According to r2SCAN+rVV10, γ-InSe in space group R3m with Sn on 3.12% of its In sites, N(Sn) = 5.3×10²⁰ cm⁻³ (bulk layered crystal, periodic array of neutral dopants, site beside 3 Se and 1 In (in its layer's upper half, along z), at the undoped r2SCAN+rVV10 lattice, site symmetry m) (remark: not checked against measurements; another form is close in energy, and other methods may prefer it) has a ⟨dNN⟩ around Sn of 2.766 angstrom, a shortest Sn nearest-neighbor distance of 2.676 angstrom, a length of the longest bond between tin and its nearest neighbours of 2.963 angstrom, an off-centre displacement of tin of 0.25 angstrom, a magnetic moment per impurity atom of 0.99 Bohr magnetons and a mean bond distance between the atom to be replaced and its first neighbours in the perfect host crystal of 2.680 angstrom.

According to r2SCAN meta-GGA, GaSb (F-43m) with Sn on 6.25% of the Ga sites (1.1×10²¹ cm⁻³) (periodic array of neutral dopants, at the undoped r2SCAN+rVV10 lattice, site symmetry -43m) (remark: not checked against measurements) has a ⟨dNN⟩ around Sn of 2.814 angstrom, an off-centre displacement of tin of 0.00 angstrom and a mean bond distance between the atom to be replaced and its first neighbours in the perfect host crystal of 2.643 angstrom.

According to r2SCAN meta-GGA, F-43m AlP containing 3.8×10²⁰ cm⁻³ of Sn_Al defects (1.56% of Al sites) (periodic array of neutral dopants, at the undoped r2SCAN lattice, site symmetry -43m) (remark: not checked against measurements) has a ⟨dNN⟩ around Sn of 2.505 angstrom, an off-centre displacement of tin of 0.00 angstrom and a mean bond distance between the atom to be replaced and its first neighbours in the perfect host crystal of 2.372 angstrom.